Calculated properties

According to PBE, CdFeCs₂Ge₆N₆ in Fm3̄m, #225 (remark: doubtful) has a formation energy per atom of 0.6 eV/atom.
According to rev-vdW-DF2, SnSi₃C₂Ge₂ in Pmm2, #25 (+2% biaxial strain in the (001) plane) has a D(E) averaged from about 0.2 eV below to about 0.2 eV above EF of 0.227 states/eV per atom.
According to PET-OMat-S (machine-learned potential), AlGa₇Sb₈ in P4̄m2, #115 has a formation energy per atom of -0.1 eV/atom.
At the MACE-MPA-0 (machine-learned potential) level, BiTlOSe in C2/m, #12 (remark: without LO-TO splitting) shows a top zone-centre optical mode of 354 cm⁻¹.